Computed values

Within SevenNet-l3i5 (machine-learned potential), the (001) Mg$_5$ZnGa$_6$ surface in Immm, orthorhombic (d$_{slab}$ = 19.0 Å) is found to have a surface energy of 0.44 J/m².

Within MACE-MPA-0 (machine-learned potential), the (110) Rh$_4$NiIn$_5$ surface in P4/mmm, tetragonal (d$_{slab}$ = 8.8 Å) is found to have a surface energy of 1.01 J/m².